* bismuth(III) chloride (BiCl3) [P2_1/c, no. 14]: r2SCAN+D4 enthalpy of formation -1.20 eV per atom; vs experiment: BiCl3 (phase not stated): formation enthalpy -379 kJ/mol (298 K)
* Ta2ScGdB6 [Pmc2_1, no. 26]: r²SCAN mass per unit volume 9.16 g/cc, energy of cohesion 6.82 eV per atom, total density of states (TDOS) at EF 0.24 per eV per atom
* Ag7MnO2 [C2/m, no. 12]: r²SCAN maximum local magnetic moment 3.08 μB, magnetization 0.00 T, modulus of the electron spin polarization P(EF) 0.0 %, lowest energy among non-FM spin configurations, referenced to FM -36 meV per magnetic atom
* Ti7F27 [C2, no. 5]: r2SCAN+U enthalpy of formation -3.57 eV per atom
* FeCsO3 [Pbcm, no. 57]: r²SCAN (remark: the magnetic order is undecided) maximum local magnetic moment 2.06 μB, magnetization 0.00 T, lowest energy among non-FM spin configurations, referenced to FM -1 meV per magnetic atom
* MnMgSi2N4 [Pc, no. 7]: GGA-PBE magnetic moment per atom 0.00 Bohr magnetons per atom
* Ti2CrLiO6 [R3, no. 146]: r²SCAN bulk modulus B 175 GPa
* Pt3Lu4Sb4 [P-43m, no. 215]: r2SCAN+rVV10 magnetic moment per atom 0.00 Bohr magnetons per atom
* tetragonal bismuth(III) oxybromide: optB86b-vdW enthalpy of formation -1.24 eV per atom; vs experiment: formation enthalpy -297 kJ/mol
* NiNaIO6 [P312, no. 149]: r²SCAN mass per unit volume 4.62 g/cc, energy above the convex hull of competing phases -7 meV atom⁻¹, energy of cohesion 3.51 eV per atom
* Zn2IrSc [F-43m, no. 216]: GGA-PBE magnetic moment per atom 0.00 Bohr magnetons per atom
* TaCo2PH [Cmcm]: r²SCAN bulk modulus B 263 GPa
* PbThO5Te [Cm, no. 8]: r2SCANh energy above the convex hull of competing phases 63 meV atom⁻¹
* Al3ZnPd2Er3 [P-62m, no. 189]: GGA-PBE mass per unit volume 8.06 g/cc, total density of states (TDOS) at EF 0.48 per eV per atom
* CuSbCl6 [R3]: r2SCAN+rVV10 enthalpy of formation -0.87 eV per atom
* Ba2I2O3 [P-3m1, no. 164]: HSE theoretical minimum direct band gap 3.20 eV
* CdK4P2 [R-3m, no. 166]: r²SCAN mass per unit volume 2.17 g/cc, energy above the convex hull of competing phases -67 meV atom⁻¹, energy of cohesion 2.08 eV per atom
* Re3UB2 [P6/mmm, no. 191]: r²SCAN mean atomic volume 13.6 A^3/atom
* AlLi2BS4 [Pc, no. 7]: GGA-PBE magnetic moment per atom 0.00 Bohr magnetons per atom
* Rb2GeSe3 [C2/m]: HSEsol enthalpy of formation -0.97 eV per atom
* dipotassium hexafluorostannate (K2SnF6) [Fm-3m, no. 225]: r²SCAN mass per unit volume 3.45 g/cc, energy of cohesion 4.08 eV per atom
* AgK2Sb [Cmcm, no. 63], start: r²SCAN: G₀W₀@r2SCAN G0W0-corrected r2SCAN minimum direct band gap 2.26 eV, ΔEg (direct minus fundamental, G0W0 from r²SCAN) 0.23 eV
* NiHgF6 [R-3, no. 148]: r2SCAN+U magnetic moment per atom 0.00 Bohr magnetons per atom
* Pt2FeNaO6 [P2_1/m, no. 11]: r2SCAN+U enthalpy of formation -1.11 eV per atom